DFT results

crystal; space group; system; method; surface energy [J m-2]
Cr₂InTe₄; No. 227; (211) surface; r2SCAN; 0.4